DFT results

initially clean Si(100)-p(2×2) with buckled dimers after adsorption of 5.1 F atoms per nm², 1.18 nm² surface cell / r2SCAN+rVV10 / number of broken back bonds per cell 0.0
β-Si3N4(0001) with 6.0 F and 6.0 NH per nm², after replacing 0.7 N per nm² by 3 F each, 1.50 nm² cell / r2SCAN+rVV10 (remark: a rebuilt layer, which a real surface needn't reach) / number of broken back bonds per cell 1
α-MoO3(010) (initially bare) after replacement of 7.0 O/nm² with 2 F per O, 1.29 nm² surface cell / r2SCAN+rVV10 (remark: a rebuilt layer, which a real surface needn't reach; the slab may be too thin) / number of broken back bonds per cell 6
Si0.5Ge0.5(100), with OH on each dimer's Si and H on its Ge, on alternate sides of the row, after replacing 2.4 OH per nm² by F, 1.23 nm² cell / r2SCAN+rVV10 (remark: one random arrangement of the alloy) / number of broken back bonds per cell 0.0
NiAl(110) slab, initially bare, with O surface coverage of 4.3 atoms per square nanometre, 0.92 nm² surface cell / r2SCAN+rVV10 / number of broken back bonds per cell 0.0
initially clean Al(110) after adsorption of 26.7 F atoms per nm², 0.90 nm² surface cell / r2SCAN+rVV10 (remark: a rebuilt layer, which a real surface needn't reach) / number of broken back bonds per cell 41
Cl-substituted monolayer MoS2 with 11.5 S atoms per nm² replaced, 1.40 nm² surface cell / r2SCAN+rVV10 / number of broken back bonds per cell 0.0
(101) surface of α-cristobalite SiO2 at an initial F coverage of 4.9 nm⁻², after substitution of 2 F for each of 1.2 O atoms per nm², 1.63 nm² surface cell / r2SCAN+rVV10 / number of broken back bonds per cell 0.0
initially bare anatase TiO2(101), after replacing 5.2 O per nm² by S, 1.16 nm² surface cell / r2SCAN+rVV10 / number of broken back bonds per cell 0.0
GaN(10-10) slab, initially bare, with F surface coverage of 2.0 atoms per square nanometre, 0.99 nm² surface cell / r2SCAN+rVV10 / number of broken back bonds per cell 0.0
reconstructed hydroxylated (0001) surface of hexagonal La2O3, carrying OH groups, following adsorption of 1.7 HF per nm², 1.20 nm² surface cell / r2SCAN+rVV10 (remark: a rebuilt layer, which a real surface needn't reach) / number of broken back bonds per cell 5
m-HfO2(-111) with 2.3 terminal and 2.3 bridging OH nm⁻², after Br substitution of 3.1 OH nm⁻², 1.31 nm² surface cell / r2SCAN+rVV10 / number of broken back bonds per cell 0.0
initially bare TiN(100), after replacing 1.4 N per nm² by 2 O each, 0.71 nm² surface cell / r2SCAN+rVV10 (remark: a rebuilt layer, which a real surface needn't reach) / number of broken back bonds per cell 1
HF-exposed hydroxylated m-ZrO2(-111) (starting surface 4.5 bridging OH/nm², HF uptake 4.5 per nm²), 1.33 nm² surface cell / r2SCAN+rVV10 (remark: a rebuilt layer, which a real surface needn't reach) / number of broken back bonds per cell 6
hydroxylated (111) surface of bixbyite Y2O3 with 3.1 bridging OH groups per nm², following adsorption of 3.1 HF per nm², 1.94 nm² surface cell / r2SCAN+rVV10 (remark: a rebuilt layer, which a real surface needn't reach) / number of broken back bonds per cell 1
rearranged form of fluorinated β-Ga2O3(010), with terminal F and bridging F, after replacing 2.9 O per nm² by 2 F each, 1.37 nm² surface cell / r2SCAN+rVV10 (remark: a rebuilt layer, which a real surface needn't reach) / number of broken back bonds per cell 2
initially bare a-InGaZnO4 after replacement of 6.0 O/nm² with F (2 F per O replaced), 1.16 nm² surface cell / r2SCAN+rVV10 (remark: one patch of a glass that a learned potential made) / number of broken back bonds per cell 0.0
initially clean Ag(100) after adsorption of 18.1 Cl atoms per nm², 1.33 nm² surface cell / r2SCAN+rVV10 (remark: a rebuilt layer, which a real surface needn't reach) / number of broken back bonds per cell 80
initially bare Cu(111), after adsorbing 1.5 O per nm², 0.66 nm² cell / r2SCAN+rVV10 / number of broken back bonds per cell 0.0
hydroxylated wurtzite ZnO(0001) (5.6 bridging OH nm⁻²) after Br substitution of 5.5 OH nm⁻², 1.08 nm² surface cell / r2SCAN+rVV10 (remark: the polar slab has an unscreened field) / number of broken back bonds per cell 0.0
4H-SiC(0001), with one H on each top Si atom, after adsorbing 8.1 H per nm², 0.98 nm² surface cell / r2SCAN+rVV10 (remark: a rebuilt layer, which a real surface needn't reach; on the hexagonally stacked one of this polytype's two terraces) / number of broken back bonds per cell 8
a rearranged form of amorphous Al2O3 with OH, after adsorbing 0.9 HCl per nm², 1.11 nm² cell / r2SCAN+rVV10 (remark: a rebuilt layer, which a real surface needn't reach; one patch of a glass that a learned potential made) / number of broken back bonds per cell 1
initially clean Mo(110) after adsorption of 14.3 N atoms per nm², 0.84 nm² surface cell / r2SCAN+rVV10 (remark: a rebuilt layer, which a real surface needn't reach) / number of broken back bonds per cell 8
initially bare AlN(10-10), after adsorbing 2.2 Cl per nm², 0.93 nm² cell / r2SCAN+rVV10 / number of broken back bonds per cell 0.0